Calculated properties

Ti2N2S in P-3m1; PET-OMAD-S (machine-learned potential); shear modulus (Hill average): 89.00 GPa; Young's modulus (Hill average): 228.7 GPa; elastic constant C11: 301.3 GPa; elastic constant C12: 146.5 GPa; elastic constant C13: 105.7 GPa; elastic constant C33: 282.6 GPa
Ba2PbV6O18 (barium lead vanadium oxide) in No. 21; HISS; shear modulus (Hill average): 21.82 GPa; Young's modulus (Hill average): 58.09 GPa; highest zone-centre vibration of the computed cell: 1073 cm⁻¹; Poisson's ratio (Hill average): 0.332; longitudinal speed of sound in a polycrystal: 4.472 km/s; transverse speed of sound in a polycrystal: 2.245 km/s
BaGeAs in No. 187; PET-MAD-S 1.6 (machine-learned potential); shear modulus (Hill average): 13.90 GPa; Young's modulus (Hill average): 37.77 GPa; elastic constant C11: 67.12 GPa; elastic constant C12: 57.55 GPa; elastic constant C13: 20.63 GPa; elastic constant C33: 73.43 GPa
Nb3W3AlSn in R3; PET-OMAD-S (machine-learned potential); shear modulus (Hill average): 83.35 GPa; Young's modulus (Hill average): 219.0 GPa; elastic constant C11: 302.2 GPa; elastic constant C12: 136.3 GPa; elastic constant C13: 150.5 GPa; elastic constant C33: 283.8 GPa
InB3P4 in No. 115; MACE-MPA-0 (machine-learned potential); shear modulus (Hill average): 41.51 GPa; Young's modulus (Hill average): 110.3 GPa; elastic constant C11: 188.0 GPa; elastic constant C12: 36.27 GPa; elastic constant C13: 87.95 GPa; elastic constant C33: 174.8 GPa
B11 TiAu in P4/nmm; PET-OMAD-S (machine-learned potential); shear modulus (Hill average): 69.02 GPa; Young's modulus (Hill average): 179.5 GPa; Poisson's ratio (Hill average): 0.300; longitudinal speed of sound in a polycrystal: 4.416 km/s; transverse speed of sound in a polycrystal: 2.359 km/s; elastic Debye temperature: 308.9 K
HfMoGe4 (hafnium molybdenum germanide) in No. 12; PET-OMat-S (machine-learned potential); shear modulus (Hill average): 88.95 GPa; Young's modulus (Hill average): 215.5 GPa; Poisson's ratio (Hill average): 0.211; longitudinal speed of sound in a polycrystal: 5.094 km/s; transverse speed of sound in a polycrystal: 3.082 km/s; elastic Debye temperature: 396.8 K
Ag2InGaSe4 (silver indium gallium selenide) in No. 121; PET-OMat-S (machine-learned potential); shear modulus (Hill average): 16.09 GPa; Young's modulus (Hill average): 43.39 GPa; elastic constant C11: 58.47 GPa; elastic constant C12: 41.31 GPa; elastic constant C13: 41.09 GPa; elastic constant C33: 65.01 GPa
ScGaAl2N4 in Pmm2; vdW-DF2; shear modulus (Hill average): 83.21 GPa; Young's modulus (Hill average): 212.0 GPa; Poisson's ratio (Hill average): 0.274; longitudinal speed of sound in a polycrystal: 8.408 km/s; transverse speed of sound in a polycrystal: 4.693 km/s
Cu2AlTlSe4 (copper aluminum thallium selenide) in No. 82; PET-OMAD-S (machine-learned potential); shear modulus (Hill average): 21.71 GPa; Young's modulus (Hill average): 58.30 GPa; elastic constant C11: 79.41 GPa; elastic constant C12: 52.86 GPa; elastic constant C13: 53.32 GPa; elastic constant C33: 78.29 GPa
ordered Zn0.5Cd0.5At2 in No. 82, SL with (m, n) = (1, 1); PET-MAD-S 1.6 (machine-learned potential); shear modulus (Hill average): 4.97 GPa; Young's modulus (Hill average): 13.13 GPa; highest zone-centre vibration of the computed cell: 158.1 cm⁻¹; Poisson's ratio (Hill average): 0.322; longitudinal speed of sound in a polycrystal: 1.677 km/s; transverse speed of sound in a polycrystal: 0.860 km/s
Ag2Ga2SeTe3 in No. 5; MACE-MPA-0 (machine-learned potential); shear modulus (Hill average): 14.67 GPa; Young's modulus (Hill average): 39.07 GPa; Poisson's ratio (Hill average): 0.331; longitudinal speed of sound in a polycrystal: 3.219 km/s; transverse speed of sound in a polycrystal: 1.617 km/s; elastic Debye temperature: 173.3 K
Mg-Ni-Cu compound MgNi2Cu3 in No. 191; HSE06; shear modulus (Hill average): 56.77 GPa; Young's modulus (Hill average): 146.7 GPa; elastic constant C11: 187.8 GPa; elastic constant C12: 83.15 GPa; elastic constant C13: 70.15 GPa; elastic constant C33: 241.8 GPa
Hg2Cd3SSe4 in No. 44; PET-OMat-S (machine-learned potential); shear modulus (Hill average): 15.09 GPa; Young's modulus (Hill average): 40.68 GPa; Poisson's ratio (Hill average): 0.348; longitudinal speed of sound in a polycrystal: 3.251 km/s; transverse speed of sound in a polycrystal: 1.570 km/s; elastic Debye temperature: 170.1 K
Ga2AlAsSb2 in No. 156; PET-OMat-S (machine-learned potential); shear modulus (Hill average): 29.72 GPa; Young's modulus (Hill average): 74.19 GPa; elastic constant C11: 92.80 GPa; elastic constant C12: 29.66 GPa; elastic constant C13: 23.29 GPa; elastic constant C33: 104.3 GPa
Mo2AlSb3 (molybdenum aluminum antimonide) in No. 115; MACE-MPA-0 (machine-learned potential) (remark: doubtful: the cell is unstable against strain in DFT); shear modulus (Hill average): 52.01 GPa; Young's modulus (Hill average): 138.8 GPa; elastic constant C11: 196.5 GPa; elastic constant C12: 165.8 GPa; elastic constant C13: 88.25 GPa; elastic constant C33: 192.6 GPa
Ca2CdSO6 in No. 148; PET-OMat-S (machine-learned potential); shear modulus (Hill average): 39.89 GPa; Young's modulus (Hill average): 108.1 GPa; Poisson's ratio (Hill average): 0.355; longitudinal speed of sound in a polycrystal: 6.222 km/s; transverse speed of sound in a polycrystal: 2.948 km/s; elastic Debye temperature: 436.2 K
MgSc2GeN4 in I-42m; PET-OMat-S+D3(BJ) (machine-learned potential); shear modulus (Hill average): 53.68 GPa; Young's modulus (Hill average): 143.1 GPa; elastic constant C11: 190.4 GPa; elastic constant C12: 119.0 GPa; elastic constant C13: 120.5 GPa; elastic constant C33: 183.7 GPa
La2CCl2 in No. 164; SevenNet-l3i5+D3(BJ) (machine-learned potential); shear modulus (Hill average): 18.14 GPa; Young's modulus (Hill average): 47.84 GPa; elastic constant C11: 76.57 GPa; elastic constant C12: 40.11 GPa; elastic constant C13: 28.70 GPa; elastic constant C33: 56.48 GPa
K3Sc3Se2STe3 in No. 8; PET-MAD-S 1.6 (machine-learned potential); shear modulus (Hill average): 27.33 GPa; Young's modulus (Hill average): 66.25 GPa; highest zone-centre vibration of the computed cell: 286.2 cm⁻¹; energy of mixing from KScSeTe and KScSTe in the R3m structure: 0.333 meV/atom; Poisson's ratio (Hill average): 0.212; longitudinal speed of sound in a polycrystal: 4.325 km/s
Hg2Cd2SeTe3 in No. 42; PET-OMAD-S (machine-learned potential); shear modulus (Hill average): 12.35 GPa; Young's modulus (Hill average): 33.80 GPa; Poisson's ratio (Hill average): 0.368; longitudinal speed of sound in a polycrystal: 2.938 km/s; transverse speed of sound in a polycrystal: 1.341 km/s; elastic Debye temperature: 140.5 K
LaNiRuSi2 (lanthanum nickel ruthenium silicide) in No. 119; MACE-MPA-0 (machine-learned potential); shear modulus (Hill average): 59.88 GPa; Young's modulus (Hill average): 153.2 GPa; elastic constant C11: 187.5 GPa; elastic constant C12: 75.16 GPa; elastic constant C13: 89.64 GPa; elastic constant C33: 157.0 GPa
Ca2PBr in R-3m, on the lattice of Ca2PI; PBEsol; shear modulus (Hill average): 15.35 GPa; Young's modulus (Hill average): 38.42 GPa; elastic constant C11: 62.20 GPa; elastic constant C12: 16.21 GPa; elastic constant C13: 8.64 GPa
ZrNiGe (zirconium nickel germanide) in No. 129; PET-OMat-S (machine-learned potential); shear modulus (Hill average): 76.94 GPa; Young's modulus (Hill average): 196.1 GPa; elastic constant C11: 215.7 GPa; elastic constant C12: 85.03 GPa; elastic constant C13: 116.7 GPa; elastic constant C33: 243.4 GPa
Nb-Ni compound Nb2Ni in No. 140; PET-OMat-S (machine-learned potential); shear modulus (Hill average): 58.36 GPa; Young's modulus (Hill average): 158.5 GPa; elastic constant C11: 261.2 GPa; elastic constant C12: 152.5 GPa; elastic constant C13: 139.6 GPa; elastic constant C33: 289.2 GPa
Ca2ThS4 (calcium thorium sulfide) in No. 65; SevenNet-0 (machine-learned potential); shear modulus (Hill average): 21.87 GPa; Young's modulus (Hill average): 55.22 GPa; highest zone-centre vibration of the computed cell: 288.3 cm⁻¹; Poisson's ratio (Hill average): 0.263; longitudinal speed of sound in a polycrystal: 4.232 km/s; transverse speed of sound in a polycrystal: 2.402 km/s
KLiZnTe2 (potassium lithium zinc telluride) in No. 119; PET-OMAD-S (machine-learned potential); shear modulus (Hill average): 10.80 GPa; Young's modulus (Hill average): 27.93 GPa; elastic constant C11: 54.30 GPa; elastic constant C12: 7.02 GPa; elastic constant C13: 11.64 GPa; elastic constant C33: 35.86 GPa
ZrSn5N8 (zirconium tin nitride) in No. 166; PET-MAD-S 1.6+D3(BJ) (machine-learned potential); shear modulus (Hill average): 101.0 GPa; Young's modulus (Hill average): 257.4 GPa; elastic constant C11: 348.8 GPa; elastic constant C12: 124.9 GPa; elastic constant C13: 105.0 GPa; elastic constant C33: 343.5 GPa
ordered Mo0.5W2.5Pt in No. 12; MACE-MPA-0 (machine-learned potential); shear modulus (Hill average): 67.52 GPa; Young's modulus (Hill average): 186.6 GPa; highest zone-centre vibration of the computed cell: 170.2 cm⁻¹; energy of mixing from Mo3Pt and W3Pt in the P2/m structure: -4.104 meV/atom; Poisson's ratio (Hill average): 0.382; longitudinal speed of sound in a polycrystal: 4.370 km/s
Cu2Hg2In2Te3S3 in No. 1; MACE-MPA-0 (machine-learned potential); shear modulus (Hill average): 14.85 GPa; Young's modulus (Hill average): 39.75 GPa; highest zone-centre vibration of the computed cell: 270.8 cm⁻¹; energy of mixing from CuHgInTe3 and CuHgInS3 in the Cm structure: 22.71 meV/atom; Poisson's ratio (Hill average): 0.339; longitudinal speed of sound in a polycrystal: 3.173 km/s
MnPdNi2 in P4/mmm; PET-OMat-S (machine-learned potential); shear modulus (Hill average): 79.06 GPa; Young's modulus (Hill average): 203.3 GPa; elastic constant C11: 224.9 GPa; elastic constant C12: 124.6 GPa; elastic constant C13: 128.2 GPa; elastic constant C33: 210.8 GPa
Mg-Ta-Rh compound Mg3TaRh4 in No. 166; PET-MAD-S 1.6 (machine-learned potential); shear modulus (Hill average): 80.49 GPa; Young's modulus (Hill average): 203.1 GPa; elastic constant C11: 256.2 GPa; elastic constant C12: 91.34 GPa; elastic constant C13: 81.90 GPa; elastic constant C33: 253.9 GPa